HISS predicts that a near-interface Ge dangling bond with three Ge back-bonds at Al2O3/Ge(001) (0.7 Å into the Ge from interface 1, the upper (001) face of Ge against Al2O3, total charge 0, reaction: Ge-H + H2O → Ge-OH + H2) (remark: one path at one site in one model; an end point may not be fully relaxed; not checked against measurements) has an energy of the final configuration relative to an isolated uncharged passivated centre and one H2O molecule in vacuum of 0.69 eV.